compound	symmetry	system	theory	result
Sc2Hf2N3	P-1	neutral antisite Sc on the Hf sublattice, 28-atom cell, from the pure elements	r²SCAN+D3(BJ)	defect formation enthalpy ΔHf -0.48 eV
HfNiGe	F-43m	(110) face, 8.2 Å film	r2SCAN meta-GGA	surface formation energy 2.39 J/m^2
YFe2O4	C2/m	-	r2SCAN meta-GGA	largest on-site spin moment 3.671 Bohr magnetons
In4GaNAs4	I-4	(100) face, 9.1 Å film	DFT-LDA	CBM depth below vacuum 4.18 eV